Simulation summary

At the HSE06 level, a substitutional La impurity at the Y site in YCu2BiO2Se2 (space group P4mm) (1/4 substitution) (remark: doubtful: it includes the strain energy of another functional's geometry) shows a substitutional energy of 0.0 eV.
According to rMS-RPBEl, a substitutional Re impurity at the Au site in L12 AuCu3 (1/8 substitution) (remark: doubtful: it includes the strain energy of another functional's geometry) has a substitutional energy of 2.2 eV.
According to MACE-MPA-0 (machine-learned potential), a substitutional Zr impurity at the Ca site in Ca2Pd3Zn (space group R-3m) (1/8 substitution) has a substitutional energy of 1.0 eV.
According to r2SCAN+rVV10, a substitutional As impurity at the O site (site 1 of 4) in Sr3Sn2O7 (space group Cmcm) (1/28 substitution) has a substitutional energy of 7.6 eV.